Calculations on Cr2N2NbTa in P4mm with RPBE (remark: doubtful: the average over energy may be far from the value at the Fermi level itself, and can even change the other way) yield a density of states within about 0.2 eV of the Fermi level of 0.364 states/eV per atom.

Calculations on AgPt7 in Fm-3m with PBE (remark: doubtful) yield a density of states within about 0.2 eV of the Fermi level of 1.246 states/eV per atom.

Calculations on HfMoN2 in P4/mmm (with the lattice vectors of HfZrN2) with r²SCAN yield a density of states within about 0.2 eV of the Fermi level of 0.715 states/eV per atom and a mean Fermi velocity of 4.377 10⁵ m/s.

Calculations on LaCu3Pt2 in P6/mmm with r²SCAN yield a density of states within about 0.2 eV of the Fermi level of 0.273 states/eV per atom.

Calculations on Co2Fe3Ni in P4/mmm with r²SCAN yield a density of states within about 0.2 eV of the Fermi level of 0.807 states/eV per atom, a spin polarisation near the Fermi level of -66.43 % and a largest spin moment on one atom of 3.131 μB.

With PBEsol, we obtain for delta-titanium(II) hydride (under biaxial strain of -1.5% in the (110) plane) a density of states within about 0.2 eV of the Fermi level of 0.500 states/eV per atom, a mean Fermi velocity of 1.979 10⁵ m/s and a mean in-plane stress, positive in tension of -1.341 GPa.

Calculations on Ti5AlI2 in I4/mmm (-3% uniaxial strain along [001], other dimensions held) with PBE+D3(BJ) (remark: doubtful: the average over energy may be far from the value at the Fermi level itself, and can even change the other way) yield a density of states within about 0.2 eV of the Fermi level of 1.009 states/eV per atom.

Calculations on Re2S3Te in P3m1 with PBE yield a density of states within about 0.2 eV of the Fermi level of 0.720 states/eV per atom, a spin polarisation near the Fermi level of 17.98 % and a largest spin moment on one atom of 0.376 μB.